DFT results

1. BiPd6Pt (P4/mmm): r2SCAN Pd 4d electron count per atom (filled states) 9.3, band center ε_4d − EF of occupied Pd states -2.51 eV, Pt 5d electron count per atom (filled states) 9.0, band center ε_5d − EF of occupied Pt states -2.49 eV, Bi 6s electron count per atom (filled states) 1.7, band center ε_6s − EF of occupied Bi states -11.46 eV
2. AlGaTiZn (Pmmm): r2SCAN mean atoms-in-molecules (AIM) charge on Ti 1.08 e, mean atoms-in-molecules (AIM) charge on Zn -0.61 e, mean atoms-in-molecules (AIM) charge on Ga -0.89 e, mean atoms-in-molecules (AIM) charge on Al 0.42 e